First-principles data

Q: What does HSE06 on r2SCAN geometries give for rutile GeO2 (P42/mnm) with a 4.17% W fraction on the Ge sublattice (1.5×10²¹ cm⁻³) (supercell with periodic neutral dopants, lattice constants from r2SCAN for the undoped host, mmm site, no spin-orbit) (remark: not checked against measurements; another form is close in energy, and other methods may prefer it)?
A: The theoretical mean position of the lowest impurity band in the majority spin channel within the gap above E_VBM is 1.98 eV, the theoretical bottom of the lowest in-gap impurity band (majority spin) above the VBM is 1.97 eV, the theoretical upper edge of the lowest majority-spin in-gap impurity band above the VBM is 1.99 eV, the occupation of the lowest in-gap majority-spin impurity band is 100 %, the share on W of the lowest majority-spin impurity band in the gap is 78 % and the weight on atoms neighboring W of the lowest majority-spin impurity band in the band gap is 7 %.

Task: estimate the LAK on r2SCAN geometries result for MgZnO2, Pmc2₁ phase, with 6.25% of Mg replaced by Mo (1.3 × 10^21 cm^-3) (ordered alloy, periodic array of neutral dopants, at the undoped r2SCAN lattice, site symmetry 1, no spin-orbit coupling) (remark: not checked against measurements; another form is close in energy, and other methods may prefer it).
Answer: theoretical mean position of the lowest impurity band in the majority spin channel within the gap above E_VBM 1.67 eV, theoretical bottom of the lowest in-gap impurity band (majority spin) above the VBM 1.57 eV, theoretical upper edge of the lowest majority-spin in-gap impurity band above the VBM 1.78 eV, occupation of the lowest in-gap majority-spin impurity band 100 %, share on Mo of the lowest majority-spin impurity band in the gap 75 % and weight on atoms neighboring Mo of the lowest majority-spin impurity band in the band gap 17 %

Q: What does r²SCAN give for Sb-site-doped AlSb (F-43m) with 5.4×10²⁰ O atoms per cm³ (3.12% of that sublattice) (periodic neutral doping, host r2SCAN-rVV10 lattice, site symmetry 3m, without spin-orbit coupling) (remark: not checked against measurements)?
A: The theoretical mean position of the lowest impurity band in the majority spin channel within the gap above E_VBM is 0.32 eV, the theoretical bottom of the lowest in-gap impurity band (majority spin) above the VBM is 0.10 eV, the theoretical upper edge of the lowest majority-spin in-gap impurity band above the VBM is 0.38 eV, the occupation of the lowest in-gap majority-spin impurity band is 99 %, the share on O of the lowest majority-spin impurity band in the gap is 6 % and the weight on atoms neighboring O of the lowest majority-spin impurity band in the band gap is 25 %.